Calculated properties

* CsBaI3 (Pnma): HSE calculated band gap 5.1 eV
* FeCo11 (P-62m): r²SCAN calculated band gap 0.0 eV
* HfB2O5 (C2/c): HSE calculated band gap 6.6 eV
* Bi25RuO40 (R3): HSE calculated band gap 2.5 eV
* Na2Mg2NiGa4Al18Ti2O41 (Cm): HSE calculated band gap 3.0 eV
* CsNi3S4 (P6/mmm): r²SCAN calculated band gap 0.0 eV
* KYNb2Cl12 (P4/mcc): G0W0 with spin-orbit coupling calculated band gap 3.5 eV
* Si15As16P2S15 (P1): G0W0 with spin-orbit coupling calculated band gap 0.9 eV
* Mg3NiO4 (Cm): r²SCANh calculated band gap 3.2 eV
* CaUZr22O24N16 (Pm): r²SCANh calculated band gap 3.1 eV
* Li2Ga2Ge2Si10Se2S (P-3m1): HSE calculated band gap 0.8 eV
* KNi10Ge5 (P4/m): r²SCAN calculated band gap 0.0 eV
* AgGa3Te5 (P213): HSE calculated band gap 1.1 eV
* Cs3InO3 (P-1): HSE calculated band gap 3.5 eV
* HfTiSiS2 (P4/nmm): r²SCAN calculated band gap 0.0 eV
* RbKCaSnO4 (I-4): HSE calculated band gap 4.4 eV